According to r2SCAN+rVV10, C12H18ClIrO [P-1] has a shortest H–C bond length of 1.09 Å, a shortest C–O bond length of 1.16 Å, a nearest-neighbour spacing d(C–C) of 1.42 Å, a shortest Ir–C bond length of 1.83 Å and a shortest Ir–Cl bond length of 2.39 Å.

According to r²SCAN, ordered Hf<sub>0.5</sub>Zr<sub>1.5</sub>Rh [P4mm, no. 99] has a single-crystal elastic constant C11 of 216 GPa, a single-crystal elastic constant C12 of 122 GPa, a single-crystal elastic constant C13 of 110 GPa, a single-crystal elastic constant C33 of 191 GPa, a single-crystal elastic constant C44 of 65.4 GPa and a single-crystal elastic constant C66 of 58.0 GPa.

At the r2SCAN+U+rVV10 level, Na<sub>2</sub>V<sub>3</sub>Br<sub>8</sub> [R-3m, no. 166] shows an avg. Bader charge (Na) of 0.88 e, an avg. Bader charge (V) of 1.35 e and an avg. Bader charge (Br) of -0.73 e.

At the r2SCAN+rVV10 shifted to the HSE06 gap level, Li<sub>2</sub>TlVSe<sub>4</sub> [I-42m, no. 121] shows a theoretical onset energy in excess of the band gap E<sub>g</sub> of 0.00 eV, a direct optical absorption onset E<sub>onset</sub> at 10 μm⁻¹ of 1.56 eV, a direct contribution to the absorption coefficient at 589 nm of 22 per μm and a η<sub>max</sub> of an ideal 0.5 μm thick solar cell (direct transitions only) of 32.6 %.

At the r²SCAN level, Zr<sub>2</sub>Co<sub>5</sub>AlB<sub>2</sub> [P4/mbm, no. 127] shows a density of electronic states at ε<sub>F</sub> of 0.33 per eV per atom.

At the r2SCAN+rVV10 level, Na<sub>3</sub>Sr<sub>2</sub>EuBiAs<sub>2</sub> [Amm2, no. 38] shows a shortest Na–As bond length of 2.99 Å, a shortest Na–Bi bond length of 3.07 Å, a shortest Eu–As bond length of 3.29 Å and a shortest Sr–As bond length of 3.32 Å.

At the r²SCAN level, YPd<sub>4</sub>Al<sub>3</sub> [R-3m, no. 166] shows a reflectivity at 450 nm of 45 %, a reflectivity at 550 nm of 63 %, a reflectivity at 633 nm of 77 % and a reflectivity at 650 nm of 77 %.

At the r²SCAN level, LaTcSiN [P4/nmm, no. 129] shows a reflectance trough wavelength of 530 nm and a dip reflectance of 40 %.